Computed values

[ωB97M-V//ωB97X-D3(BJ)] gaseous TaCl2(OiPr)2, name: dichlorodiisopropoxotantalum (remark: not checked against measurements): electron affinity E(optimized neutral) − E(optimized anion) = 1.31 eV
[PBE0-D3(BJ)//ωB97X-D3(BJ)] gaseous ScCl3(NCMe), name: (acetonitrile)trichloroscandium (remark: not checked against measurements): AEA with rearrangement upon electron attachment = 1.55 eV, E(neutral) − E(anion) at the rearranged anion geometry = 3.43 eV
[CCSD(T)//ωB97X-D3(BJ)] gaseous GaH(NMe2)2, name: bis(dimethylamido)hydridogallium (remark: not checked against measurements; the ion is at best metastable): electron affinity E(optimized neutral) − E(optimized anion) = -0.05 eV, first VDE of the corresponding monoanion = 1.11 eV
[CCSD(T)//ωB97X-D3(BJ)] gaseous BCl(AsH3), name: (arsine)chloroboron (remark: not checked against measurements; the neutral has a lower form; this method's vertical and adiabatic electronic energies are in an impossible order, so at least one is poor): AEA with rearrangement upon electron attachment = 3.02 eV
[r2SCAN-D4//ωB97X-D3(BJ)] gaseous Mo(CO)6, name: hexacarbonylmolybdenum: electron affinity E(optimized neutral) − E(optimized anion) = 0.82 eV
[ωB97M-V//ωB97X-D3(BJ)] gaseous Mn(CO)2(N2), name: dicarbonyl(dinitrogen)manganese (remark: not checked against measurements; a ground state's spin is unsure; spin-contaminated): electron affinity E(optimized neutral) − E(optimized anion) = 0.89 eV
[ωB97M-V//ωB97X-D3(BJ)] gaseous Co(vtms), name: (vinyltrimethylsilane)cobalt (remark: not checked against measurements; a ground state's spin is unsure; spin-contaminated): electron affinity E(optimized neutral) − E(optimized anion) = 0.54 eV
[PBE0-D3(BJ)//ωB97X-D3(BJ)] gaseous Mn(iPr-amd)2, name: bis(N,N'-diisopropylacetamidinato)manganese (remark: not checked against measurements; the ion is at best metastable): electron affinity E(optimized neutral) − E(optimized anion) = -0.56 eV, first VDE of the corresponding monoanion = 0.61 eV
[r2SCAN-D4//ωB97X-D3(BJ)] gaseous Mo(NH3), name: amminemolybdenum (remark: not checked against measurements; a ground state's spin is unsure): electron affinity (adiabatic, anion in loosely held pieces) = 0.29 eV
[ωB97M-V//ωB97X-D3(BJ)] gaseous Sn(Me-amd)2, name: bis(N,N'-dimethylacetamidinato)tin (remark: not checked against measurements; the ion is at best metastable; a dipole-bound anion wouldn't show in this basis): AEA with rearrangement upon electron attachment = -0.05 eV